Simulation summary

cubic BN (F-43m) with S/(S+N) = 1.56% (1.3×10²¹ cm⁻³), periodic array of neutral dopants, at the undoped r2SCAN lattice, no spin-orbit coupling; HSE06 on r²SCAN geometries (remark: not checked against measurements); doped-to-undoped band velocity ratio at the Fermi surface, corrected for supercell band folding: 0.99; spectral weight of the unfolded band at the Fermi surface: 97 %; sulfur admixture in the band at the Fermi energy: 5.0 %; pre-doping band weight on the replaced atom at EF: 0.6 %
a-Ga-Zn-O (cation ratio Ga:Zn = 1:1), Ga atom (bonded to 4 O; 3.53 Å from the defect) at an O vacancy holding one H (charge +1; as H on metal; the missing O was bonded to 2 Ga and 1 Zn; nearest metals Ga at 1.8 Å, Zn at 2.0 Å, Ga at 3.1 Å, Ga at 3.5 Å and Zn at 3.6 Å); r2SCAN meta-GGA (remark: such values missed their lab check; a learned potential made the glass; the sign means little, as η is near 1); ⁷¹Ga C_Q: -8.0 MHz; EFG asymmetry parameter η: 0.98
bare Mo(110), band of the symmetric Mo-Si stretch of SiH bonded to three Mo (one mode per cell) at the reacting site after the step SiH4 → SiH3* + H*, 1.1 nm² cell; rev-vdW-DF2 (remark: such values missed their lab check in r2SCAN+rVV10; the product may have lower forms); ν̃_harm: 359 cm^-1
cleavage of the Si–O bond in SiH(CH3)2-OSiH3 (a model cluster for a silylated oxide or low-k dielectric) by aqueous HF2⁻, 3 further explicit waters, etchant at 1 mol/L, associative path; DLPNO-CCSD(T)/CBS//B3LYP-D4 plus ωB97M-V/SMD solvation (remark: this method missed its lab check); relative Gibbs energy of the pre-reactive complex (25 °C, separated reactants as zero): 35.4 kJ mol⁻¹; ΔG of TS1 for Si-F bond formation at 25 °C with respect to the separate reactants: 80.2 kJ mol⁻¹; free energy ΔG of the reaction intermediate referenced to infinitely separated reactants (adduct, 25 °C): 53.7 kJ mol⁻¹; ΔG‡ of the second TS (Si–O scission with H transfer, 25 °C) measured from the separated reactants: 67.8 kJ mol⁻¹; free energy of the product complex with respect to the isolated reactants at 25 °C: 31.7 kJ mol⁻¹
Pt2Al3 [P-3m1], free-standing 0.44 nm diameter [10-10] nanowire, 7 atoms per repeat, as Al4Pt3; r2SCAN meta-GGA (remark: not checked against measurements; partly reconstructed from the ideal cut); energy per atom relative to the bulk crystal at 0 K (excess atoms referenced to Pt metal): 1.501 eV/atom; nominal-area surface energy γ (0 K, excess atoms at the chemical potential of bulk Pt metal): 1.67 J m-2
first transition state in the aqueous cleavage of the Si-P bond of SiH2(OH)-PH2 (a cluster model of phosphorus-doped silicon) by acid hydrolysis with H3O⁺, 3 further explicit waters, etchant at 1 mol/L, direct path with no adduct; at this point: H transfer; B3LYP-D4/C-PCM; d(Si–P) for the bond to the leaving group: 2.288 Å; unsigned wavenumber of the imaginary mode: 879 cm^-1
gaseous InMe(iPr-amd), name: (N,N'-diisopropylacetamidinato)(methyl)indium; ωB97M-V//ωB97X-D3(BJ) (remark: not checked against measurements); adiabatic electron affinity: 1.27 eV
gas-phase protonolysis TS for SiCl2(OH)2 + H2O → SiCl(OH)3 + HCl, singlet path; ωB97X-D3(BJ); incipient H–Cl bond distance: 2.01 Å; Mayer bond order (MBO) of the H–Cl bond being formed: 0.18
amorphous InGaZnO4 of low density (4.75 g/cm³), O atom (neighbours Zn at 1.94 Å (which has 4 O), Zn at 2.13 Å (4 O), In at 2.17 Å (4 O), In at 2.17 Å (5 O); 5.19 Å from the defect) at an O vacancy (charge +1; the missing O was bonded to 1 In, 1 Ga and 2 Zn; nearest metals Ga at 2.0 Å, In at 2.1 Å, Zn at 2.7 Å, Zn at 2.8 Å and In at 3.3 Å); HSE06 on r²SCAN geometries (remark: a learned potential made the glass; this form is never the stable one in HSE06); s-orbital spin population in the atom's PAW sphere: 0.008 electrons; p spin population ρp inside the atom's PAW sphere: 0.052 electrons
Si(001)-2×1 without spectator adsorbates, gain peak (mostly the Si-H stretch of SiH bonded to two Ge and Si) in the infrared difference spectrum (after less before, reacting groups only, field normal to the surface, 20 cm-1 line width) of the step SiH2* → SiH* + H* (bridging neighbouring atoms of two dimers in one row (Ge and Ge)), 2.4 nm² cell; r²SCAN+rVV10 (remark: not checked against measurements; the product may have lower forms); IR intensity gain per cell, expressed as a single line of equal peak height: 2.9 km/mol
β-Ga2O3:Re (C2/m) with [Re] = 1.6×10²¹ cm⁻³ (4.17% of the Ga sites), periodic array of neutral dopants, site beside 6 O, at the undoped r2SCAN lattice, site symmetry m, no spin-orbit coupling; HSE06 on r²SCAN geometries (remark: not checked against measurements); theoretical mean energy of the lowest majority-channel dopant-induced gap band relative to the valence-band maximum: 2.89 eV; theoretical E_min(IB, majority spin) − E_VBM for the lowest in-gap impurity band: 2.76 eV; theoretical maximum energy of the lowest majority-spin defect band in the gap above the valence band edge: 2.98 eV; occupancy of the lowest majority-spin impurity band in the band gap: 100 %; localisation on the Re atom of the lowest majority-spin in-gap impurity band: 76 %; share of the lowest majority-spin impurity band in the gap residing on Re's neighboring atoms: 16 %
Ru(0001) surface with a 1/4 ML p(2×2) oxygen adlayer in hcp hollow sites, C atom (bonded to 3 H and N; one of 4 alike) of intact adsorbed Mo(NtBu)2(NMe2)2, coverage 0.57 per nm²; r²SCAN+rVV10; smallest bonded C–H distance: 1.08 Å; maximum bond distance r_max(C–H): 1.10 Å; bonded C–N distance: 1.47 Å; height along the surface normal, measured from the adsorbate-free slab's topmost heavy atom: 1.8 Å
an extra Ge atom in amorphous sp²-bonded BN, mean over cells' lowest sites; DD-PBE0 on r²SCAN geometries (remark: not checked against measurements; the glass is a bond-switching model; the guest binds to a flaw of the glass in some cells); (+2/0) defect level above the top of the valence band: 1.71 eV
Sn_i in a-SiBCN:H (8% H), charge 0, mean over cells' lowest sites; r2SCAN meta-GGA (remark: not checked against measurements; the glass is a bond-switching model; the guest binds to a flaw of the glass in some cells; the glass settled further in some cells); solution energy referenced to bulk Sn: 0.00 eV; insertion energy relative to an isolated Sn atom: -3.13 eV
gaseous SiF3(iPr-amd), name: (N,N'-diisopropylacetamidinato)trifluorosilane; binary-encounter-Bethe (BEB) theory on G0W0 levels//ωB97X-D3(BJ) (remark: this method missed its lab check); peak electron-impact total ionization cross section (TICS): 31.1 Å²
unmodified copper (110), ordered monolayer of the thiol C12H26S (R-SH → RS* + ½ H2, R = dodecyl), 3.72 molecules per nm², 1 per cell; rev-vdW-DF2 (remark: not checked against measurements; without the metal adatoms that real thiolates bind; a thicker slab binds a little more weakly); energy of reaction per attached molecule starting from the unfunctionalised substrate and the gas (negative if downhill): -2.31 eV; monolayer formation energy per unit area from the uncoated surface and the gas (negative if favourable): -8.6 eV/nm²
SiO2 on polar 4H-SiC surfaces, Si atom (bonded to 3 C at 1.85 to 1.88 Å; 2.0 Å from the defect's centre; 3.2 Å into the 4H-SiC from the interface at the Si face (0001) of 4H-SiC) at a C vacancy (charge +2; 3.8 Å into the 4H-SiC from the interface at the Si face (0001) of 4H-SiC) in a stack; HSE06 ΔSCF (remark: atoms' shifts narrowly missed their lab check; one small model of the interface; the frozen core made Si's shifts 12% too large in test molecules); Si 2p core-level shift (CLS) referenced to the same atom in the defect-free cell: 1.08 eV
SiH3CH3(a) → CH3(a) + SiH3(a) at the Si-terminated Mo5Si3(110) surface; harmonic transition-state theory on optB88-vdW//rev-vdW-DF2 (remark: the same calculation in rev-vdW-DF2 missed its lab check on barriers; it probably has a faster way to split); lg(k_fwd/s⁻¹) at 200 °C: -6.7; lg(k_fwd/s⁻¹) at 300 °C: -3.4; lg(k_fwd/s⁻¹) at 400 °C: -1.0; log10 kb (s⁻¹ per site, unit coverages) at 300 °C: -5.0; log10 of the probability of reaction per surface impingement from the gas at 300 °C: -10.1
Ti(0001) (clean surface), surface Ti atom (bonded to H and 9 Ti; 0.1 Å below the adsorbate-free surface's top heavy atom) beside reacted hexafluoroacetylacetone (enol) (split into C5HF4O2 (on Ti), 2 × F (on Ti) and H (on Ti)), coverage 0.84 per nm²; r²SCAN on r²SCAN+rVV10 geometries (remark: other products may be lower); Ti Bader charge (ground state): 0.17 e; Bader charge on core-ionised Ti, counting the hole's positive charge: -0.53 e
3C-SiC crystal (F-43m) with 3.0×10²¹ oxygen atoms per cubic centimeter incorporated on 6.25% of its silicon sites, periodic array of neutral dopants, at the undoped r2SCAN lattice, site symmetry mm2, no spin-orbit coupling; LAK on r²SCAN geometries (remark: not checked against measurements); ΔEV on doping (host-core aligned): -0.022 eV; spectral weight retained by the valence band edge: 76 %; O contribution to the valence band maximum: 7.0 %; valence band edge spin splitting (minority minus majority): 0.090 eV; CBM energy of the doped crystal relative to the pristine CBM, after alignment at the host cores: 0.391 eV; remaining spectral weight at the bottom of the conduction band: 83 %
atomic H on the Si/Ti-terminated TiSi(210) surface, axes b < c < a, 1.0 H atoms/nm², most stable site; RPBE on rescaled rev-vdW-DF2 geometries (remark: the same calculation in rev-vdW-DF2 missed its lab check on pure metals); E_ads(H) vs. ½ H2(g) (exothermic if < 0): -0.08 eV
surface Ni(CH2CHCH2)2 splitting into Ni(CH2CHCH2) and CH2CHCH2, all adsorbed, on Ni/Si-terminated NiSi(111) precovered with 5.2 CH3 per nm², 1.16 nm² cell; harmonic transition-state theory on r²SCAN+rVV10//rev-vdW-DF2 (remark: the same calculation in rev-vdW-DF2 missed its lab check on clean surfaces' barriers; the saddle has no imaginary mode on a rigid slab; the surface itself rearranges; the layer rearranges into a higher form than its reference, and a lower one may exist; getting through the layer probably has a higher barrier; the saddle is mainly another motion than the bond's breaking; may be too fast, as any rise to the separated fragments isn't counted); lg(k_fwd/s⁻¹) at 200 °C: 7.1; lg(k_fwd/s⁻¹) at 300 °C: 7.4; lg(k_fwd/s⁻¹) at 400 °C: 7.7; log10(reaction probability per collision from the gas) at 300 °C, site blocking by the layer ignored: -4.6
otherwise H-passivated Ge(001)-2×1 surface, reaction SnCl3* + H* → SnCl2* + HCl(g) (elimination from an adsorbed fragment; the group's Cl leaves with the other site's H) at the two atoms of one dimer (Ge-SnCl3 and Ge-H), 2.56 nm² cell; RPBE//r²SCAN+rVV10 (remark: not checked against measurements; the surface rearranged as it relaxed); reaction energy to separated products at the most favorable site found: 0.58 eV
cubic indium phosphide (InP) [F-43m], primary P recoil, bonded to 4 In, 144-atom cell at 0 K, kicked about 3° off [111], 68° from pointing at a bonded neighbour, on a line that passes 2.2 Å from the In atom 4.4 Å ahead, one trajectory after a recoil of 9.09 eV; r²SCAN molecular dynamics; residual In vacancy count: 0.00; residual P vacancy count: 1; final count of defect atoms (interstitials + shifted atoms + antisites): 3; number of same-species replacements: 0.00; final displacement of the primary knock-on atom: 3.1 Å
cubic Ru-Al compound RuAl [Pm-3m], random substitution of aluminum by tin, 6.1 per 100 lattice sites, or 12% of the Al sites; GGA-PBEsol; density ρ: 8.51 g/cc; volumetric strain with respect to the ideal crystal with an equal number of sites (error bar of at least 0.5 percentage points): 3.0 %
the product complex of the gas-phase protolysis Rh(EtCp)(CO)2 + N2H4 → Rh(NH2NH)(CO)2 + EtCpH, singlet; EtCpH: 1-ethylcyclopentadiene; PW6B95-D3(BJ)//ωB97X-D3(BJ) (remark: not checked against measurements); H(298 K) − ΣH(free reactants, 298 K): 57.0 kJ mol⁻¹
hexagonal hafnium boride (HfB2) [P6/mmm], Al diffusing by the vacancy mechanism, on Hf's site, paired with a vacancy of Hf; optB86b-vdW on r²SCAN geometries (remark: not checked against measurements; an upper bound; a lower path may be missing; activation energies built on it missed their lab check); barrier to migration parallel to the (001) plane: 5.32 eV; upper bound on the migration barrier for three-dimensional diffusion: 8.84 eV; E_saddle,max (solute hops) − E_min (solute–vacancy pair): 1.03 eV
Mg-Ti co-doped h-BN-like AlN (8.33% Mg, 8.33% Ti of cation sites), constrained to be planar, clamped to the wurtzite phase's (0001) plane at -1% biaxial strain, one quasi-random Al40Mg4Ti4N48 cell; HSE06 on r²SCAN+rVV10 geometries (remark: not checked against measurements); anion-aligned VBM shift from the wurtzite film: 1.26 eV; conduction-band edge referenced to that of the wurtzite film, with anion-site alignment: 0.24 eV
Co interstitial in a-SrTiO3, charge +2, Fermi level at mid-gap, mean over cells' lowest sites; PBEsol on r²SCAN geometries (remark: not checked against measurements; a learned potential made the glass); solution energy referenced to bulk Co: 0.91 eV; insertion energy relative to an isolated Co atom: -4.91 eV
a-Ga-Zn-O (cation ratio Ga:Zn = 5:1), O atom (bonded to 3 Ga at 1.85 to 1.89 Å) (the 3rd highest in coupling of 4 such), defect-free, quenched sample 8; r2SCAN meta-GGA (remark: such values missed their lab check; a learned potential made the glass); oxygen-17 quadrupolar coupling C_Q: 5.73 MHz; EFG asymmetry parameter η: 0.17
amorphous phase of In-Ga-Zn-O with 1:1:4 cation stoichiometry, In atom (with a share of the trapped electrons; neighbours O at 2.14, 2.22, 2.23 and 2.26 Å; nearest metal Zn at 2.63 Å; 4.28 Å from the defect) at interstitial H (charge -1; as a hydroxyl; nearest metals Zn at 2.3 Å, Zn at 2.7 Å, Zn at 2.7 Å, Ga at 2.8 Å and In at 2.8 Å); r²SCAN ΔSCF (remark: not checked against measurements; a learned potential made the glass; metals trap two of the electrons, and in HSE06 such forms are almost never as stable as charge +1; includes a lasting rearrangement of the glass; without the cell's charged background, about 0.2 eV higher per unit of positive charge); In 3d binding energy relative to the average for indium in the defect-free film: -0.34 eV
the reaction cyclo[CH(CH3)CH2CH2CH2CH2]* → cyclo[C(CH3)CH2CH2CH2CH2]* + H* on Si-terminated HfSi(210) (axes b < c < a); rev-vdW-DF2 (remark: this method missed its lab check); intrinsic activation energy of the surface step, from the adsorbed reactant: 1.02 eV; apparent activation energy relative to the gas-phase reactant: 0.36 eV